Computed values

Compound  Space group  Case  Theory  Remark  Result  measured
Ga5 In1 Sb6  P3m1  -3% biaxial strain in the (10-10) plane  HSE12s  -  theoretical energy band gap 0.19 eV  -
Ga1 N1 Sr1  P4/nmm  -3% uniaxial strain along [100], other dimensions held  r2SCAN+D3(BJ)  -  density of states within about 0.2 eV of the Fermi energy 0.170 states/eV per atom; elastic strain energy 5.904 meV atom⁻¹; tension-positive uniaxial stress -3.531 GPa  -
Pd5 Ru1  P-62m  -1.5% uniaxial strain along [11-20]  MACE-MPA-0 (machine-learned potential)  -  volume per atom 15.1 A^3/atom  -
ordered Sn0.25Ge0.625Si0.125  P3m1  +1.5% uniaxial strain along [0001]  DFT-PBEsol  -  theoretical energy band gap 0.00 eV  -
germanium monoselenide  R-3m  +1.2% shear strain between [1-100] and [11-20]  r2SCAN+rVV10  -  elastic strain energy 0.480 meV atom⁻¹; shear stress 0.539 GPa  -
BaZn2GaSn  Fmm2  -  DFT (r2SCAN)  -  c-axis lattice parameter 11.21 Å; density ρ 6.380 g cm⁻³; average nearest-neighbor distance 2.829 Å; average bond length from Ga to its 5 closest atoms 2.660 Å  -
AlB2-type hafnium diboride  P6/mmm  -  HSE12s+SOC  -  theoretical energy band gap 0.00 eV  band gap = 0 eV (a metal, no gap)
Ge1 Mo1 Ni1  P-6m2  -  DFT (LDA)  -  density of states within about 0.2 eV of the Fermi energy 1.067 states/eV per atom; average vF 2.464 10⁵ m/s  -
Fe1 Mn3 Ni2  P4/mmm  -  DFT (r2SCAN)  -  unit-cell edge length a 2.859 Å; c-axis lattice parameter 9.301 Å; density ρ 7.382 g cm⁻³; average nearest-neighbor distance 2.531 Å; shortest Ni nearest-neighbour distance 2.509 Å; maximum first-shell bond length around nickel 3.165 Å  -
ordered Mg0.8Zn0.2O  R-3m  -  DFT-PBEsol  -  C13 76.68 GPa; C33 336.7 GPa; C44 91.55 GPa; Hill-averaged Poisson ratio 0.232; longitudinal wave velocity of the polycrystalline aggregate 8.444 km s⁻¹; transverse acoustic velocity vT in polycrystalline form 4.988 km s⁻¹  -
ordered Hg0.5Zn0.5S0.5Te0.5  I2_12_12_1  +0.75% uniaxial strain along [001]  DFT (r2SCAN)  -  unit-cell edge length a 5.907 Å; cell length b 5.972 Å; c-axis lattice parameter 12.22 Å; density ρ 6.558 g cm⁻³; average nearest-neighbor distance 2.496 Å; shortest S nearest-neighbour distance 2.347 Å  -
C15 YIr2  -  -  hybrid DFT (HSE06)  -  density of states within about 0.2 eV of the Fermi energy 0.438 states/eV per atom  -
Cd2HgZnTe4  P3m1  -  rMS-RPBEl  -  electron band mass 0.04 m₀  -
Ba2 Cr1 O6 Sb1  Fm-3m  +0.75% biaxial strain in the (111) plane  PET-OMat-S (machine-learned potential)  -  elastic strain energy 1.430 meV atom⁻¹; half-trace of the in-plane stress tensor (compression negative) 2.214 GPa  -
ordered Rb0.5Na0.5MgSb  P4mm  -  DFT-PBEsol  doubtful  mean high-frequency relative permittivity 8.650; direction-averaged lattice contribution to the thermal conductivity at 300 K 1.284 W/mK; κ_lat ⊥ c at 300 K 1.723 W/mK; lattice thermal conductivity κL along c at 300 K 0.407 W/mK; mean κ_lat of the monoisotopic crystal at T = 300 K 1.305 W/mK; polarization-averaged long-wavelength refractive index 2.941  -
Ba1 Hg1 P2 Sr1  Cmc2_1  -  mBEEF  doubtful: it includes the strain energy of another functional's geometry  ΔEf -0.99 eV per atom  -